InGaZnO4 (space group P2/m), N on O's site next to a vacancy of In, Ga and Zn ordered in rows, charge -1, spin 1/2, on the In site with 6 O at a mean 2.19 Å and the O site with 1 Ga and 3 In at a mean 2.15 Å, about C1 symmetry / r2SCAN on HSE06 geometries (remark: this charge is never the stable one) / N↑ − N↓ summed over all Ga atoms: 0.00 electrons / N↑ − N↓ summed over all In atoms: 0.01 electrons / N↑ − N↓ summed over all N atoms: 0.69 electrons / N↑ − N↓ summed over all O atoms: 0.30 electrons / N↑ − N↓ summed over all Zn atoms: 0.00 electrons